Simulation summary

| Compound | Space group | Case | Functional | Remark | Result |
|---|---|---|---|---|---|
| tetragonal rhodium palladium nickel germanide (RhPdNi2Ge2) | P4mm, tetragonal | neutral point defect V_Ge (next to 4 Ni, 1 Pd and 4 Rh), 24-atom cell | HSE | - | density of states within about 0.4 eV of the Fermi level 0.454 states/eV per atom |
| cubic Ta-Co compound TaCo2 | Fd-3m, cubic | point defect W_Ta, 1 in 8 | GGA-PBEsol | - | density of states within about 0.4 eV of the Fermi level 1.425 states/eV per atom; spin polarisation near the Fermi level -9.81 %; largest spin moment on one atom 0.318 μB |
| hexagonal Ba-Pt-Au compound BaPt2Au3 | P6/mmm, hexagonal | - | r2SCAN+SOC | - | volume 21 Å³/atom |
| rhombohedral Ir-Rh-Co-Al compound IrRh2CoAl4 | R-3m, rhombohedral | (10-10) face, 4.8 Å film | HSE | doubtful: it includes the strain energy of another functional's geometry | surface energy 2.2 J/m2 |